reaction Ti(CH3CH(CH3)O)(CH3C(CH3)O)* → Ti(CH3CH(CH3)O)* + CH3C(CH3)O* on Si/Ti-terminated C54-TiSi2(131) (axes a < b < c) | RPBE//rev-vdW-DF2 (remark: the saddle has no imaginary mode on a rigid slab; the barrier may be too low, as DFT didn't follow the whole path) | activation barrier from the adsorbed reactant 1.78 eV
bare TiN(100), tetrakis(dimethylamido)molybdenum adsorbed on a full inhibitor layer of aniline (bound by aniline → C6H6N* + ½ H2; 4.5 per nm²), less one molecule per cell,, 1.78 nm² cell, gas at 10 Pa | transition-state theory on optB88-vdW//r2SCAN+rVV10 (remark: not checked against measurements; with estimated vibrations) | log10 of the equilibrium fractional coverage by the intact molecule, ignoring reactions (250 °C) -5.3
β-Si₃N₄(0001) with 6.0 Si-H/nm² and 6.0 NH/nm², (dimethylamino)trimethylsilane adsorbed, 1.50 nm² surface unit cell, gas-phase pressure of 10 Pa | transition-state theory on ωB97M-V//r2SCAN+rVV10 (remark: not checked against measurements) | log10 of the equilibrium fractional coverage by the intact molecule, ignoring reactions (250 °C) -7.9
one V atom on a free-standing octahedral (1T) PtSe₂ monolayer missing one Se atom from its upper face, deposited from above, final relaxed position | r2SCAN+rVV10 | Bader charge of V 1.26 e | Hirshfeld moment of V 1.44 μB | net spin moment 1 μB | shortest V-Pt distance 2.39 Å